DFT results

formula; system; method; remark; out-of-plane IR intensity per cell [km/mol]
pristine Mo(110); band of the symmetric Mo-C stretch of CH3 bonded to three Mo (one mode per cell) at the reacting site before the step Me* + H* → CH4 (earlier: CH4 dissociates at a bond to H), 1.1 nm² cell; PBEsol; not checked against measurements; 0.0
Si(111) with a full monolayer of OH groups in on-top sites; band of the O-H stretch of hydrogen-bonded OH bonded to Si (one mode per cell) at the reacting site after the step O-H* + HfCl4 → O-HfCl3* + HCl, 1.2 nm² cell; r2SCAN+rVV10; "not checked against measurements; an idealized termination; the product may have lower forms"; 100
Ir(111)-(2×2)-O (fcc hollow, 1/4 ML); "band of the skeletal bend at CH bonded to two C and Ir (the 4th highest in wavenumber of 4 such; 2 modes per cell) at the reacting site after the step RuCp2 → Ru(C5H5)* + C5H5*, 1.0 nm² cell"; r2SCAN+rVV10; "not checked against measurements; the product may have lower forms"; 0.0
hydroxylated α-Al2O3(0001), with 15.3 bridging OH per nm²; band of the antisymmetric Al-O stretch of O bonded to three Al (one mode per cell) at the reacting site after the step O-SiMe3* + Al2Me6 → O-Al2Me5* + SiMe4 (earlier: SiMe3(NMe2) binds at O-H and loses NMe2 as HNMe2), 1.4 nm² cell; r2SCAN+rVV10; "not checked against measurements; the product may have lower forms"; 30